First-principles data

r²SCAN with HSE06 band edges run on InF3 in R-3c, Al on In's site finished: transition level ε(+/0) measured from the VBM = 2.00 eV, transition level ε(+/0) measured down from the CBM = 4.46 eV
PBE0 run on bixbyite In2O3 in Ia-3, C on O's site next to Hf on In's site (remark: C_O–Hf_In(+7) may not be converged; the host may rearrange around C_O–Hf_In(+5); C_O–Hf_In(+5) may not be converged) finished: transition level ε(7+/5+) measured from the VBM = 1.38 eV
r²SCAN with HSE06 band edges run on BiZnO3 in R3, No. 146, F on the O site, 9b site (0.03, 0.62, 0.05) (remark: further charges may be stable) finished: transition level ε(+/−) measured from the VBM = 0.93 eV, transition level ε(+/−) measured down from the CBM = 0.54 eV
HSE06 run on Lu2O2(O2) in C2/m, interstitial H finished: transition level ε(+/−) measured from the VBM = 2.38 eV, transition level ε(+/−) measured down from the CBM = 3.55 eV
HSE06 run on AgAl3As2Te2 in P-4m2, No. 115, Te vacancy finished: transition level ε(0/−) measured from the VBM = 0.78 eV, transition level ε(0/−) measured down from the CBM = 0.76 eV, transition level ε(−/2−) measured from the VBM = 1.33 eV, transition level ε(−/2−) measured down from the CBM = 0.20 eV
HSE06 run on Ag2MgSiS4 in I-4, No. 82, N on the S site (remark: further charges may be stable) finished: transition level ε(0/−) measured from the VBM = 0.60 eV, transition level ε(0/−) measured down from the CBM = 2.33 eV
HSE06 run on ordered Mg0.5Zn0.5Se in P3m1, No. 156, Mg vacancy finished: transition level ε(−/2−) measured from the VBM = 1.19 eV, transition level ε(−/2−) measured down from the CBM = 1.59 eV
r2SCAN run on monoclinic HfO2 in P21/c, Al on Hf's site next to Y on Hf's site (remark: the host may rearrange around Al_Hf–Y_Hf(0)) finished: transition level ε(0/2−) measured from the VBM = 0.63 eV
r²SCAN with HSE06 band edges run on HP-clinoenstatite MgSiO3, native Si interstitial finished: transition level ε(0/−) measured from the VBM = 5.05 eV, transition level ε(0/−) measured down from the CBM = 1.58 eV, transition level ε(−/2−) measured from the VBM = 6.01 eV, transition level ε(−/2−) measured down from the CBM = 0.63 eV
HSE06 run on C18H12Lu2O14 in P-1, No. 2, C vacancy, crystallographic site 2i, (x, y, z) = (0.13, 0.45, 0.08) (remark: further charges may be stable) finished: transition level ε(+/0) measured from the VBM = 0.24 eV, transition level ε(+/0) measured down from the CBM = 4.09 eV
HSE06 run on Mg4P6N12S in I-43m, interstitial N finished: transition level ε(+/0) measured from the VBM = 1.73 eV, transition level ε(+/0) measured down from the CBM = 4.62 eV, transition level ε(0/−) measured from the VBM = 3.49 eV, transition level ε(0/−) measured down from the CBM = 2.86 eV, transition level ε(−/3−) measured from the VBM = 5.25 eV, transition level ε(−/3−) measured down from the CBM = 1.11 eV
r²SCAN with HSE06 band edges run on CaP in P-62m, No. 189, C on the P site, Wyck. 2e, frac. coords [0, 0, 0.3] finished: transition level ε(+/0) measured from the VBM = 0.33 eV, transition level ε(+/0) measured down from the CBM = 0.68 eV, transition level ε(0/−) measured from the VBM = 0.79 eV, transition level ε(0/−) measured down from the CBM = 0.21 eV
HSE06 run on BaGe2P2 in P42mc, No. 105, Ge vacancy, Wyck. 4e, frac. coords [0.17, 0.5, 0.62] finished: transition level ε(2+/+) measured from the VBM = 0.32 eV, transition level ε(2+/+) measured down from the CBM = 0.94 eV, transition level ε(+/0) measured from the VBM = 0.35 eV, transition level ε(+/0) measured down from the CBM = 0.90 eV
HSE06 run on 6H-RbMgF3, S on the F site, Wyckoff position 12k (0.17, 0.33, 0.58) (remark: further charges may be stable) finished: transition level ε(0/−) measured from the VBM = 5.16 eV, transition level ε(0/−) measured down from the CBM = 4.14 eV
HSE06 run on cubic La2O3 in Ia-3, No. 206, Zr on the La site, Wyckoff site 8a, x = 0, y = 0, z = 0 finished: transition level ε(+/0) measured from the VBM = 4.49 eV, transition level ε(+/0) measured down from the CBM = 0.45 eV
r²SCAN with HSE06 band edges run on MgBeSi2P4 in I-4, No. 82, Al on the Si site, 2d site at (0, 0.5, 0.75) finished: transition level ε(0/−) measured from the VBM = 0.21 eV, transition level ε(0/−) measured down from the CBM = 1.77 eV